DFT results

the (010) orthorhombic Al8 Cu1 Ru3 surface (space group Immm) (12.5 Å thick layer) was studied in HISS, where its density of states within about 0.2 eV of the Fermi level equals 0.137 states/eV per atom.